DFT results

Within r2SCAN, a (0001)-oriented surface of Si2B7P7 (space group R3m) (remark: may be polar) is found to have a surface energy of 1.92 J m-2.

A (232)-oriented surface of SnGa3CdP5 (space group P1) was studied in r2SCAN+rVV10, where its surface energy equals 0.95 J m-2.